Calculated properties

| Crystal | Case | Theory | Remark | Core-level Ru 3d5/2 binding energy (from the Fermi level, calibrated to one measured line) [eV] | Core-level Ru 3d5/2 binding-energy shift (relative to the substrate's own line) [eV] |
|---|---|---|---|---|---|
| Ru(0001) surface with a monolayer of hydrogen adsorbed at fcc hollow sites | surface Ru atom (bonded to 3 H and 9 Ru, and to N of the adsorbate; 0.1 Å above the adsorbate-free surface's top heavy atom) beside intact adsorbed 1,2,4-triazole, at a coverage of 0.99/nm² | PBEsol ΔSCF on r²SCAN+rVV10 geometries | its lab check passed, but had no case like this | 279.96 | -0.03 |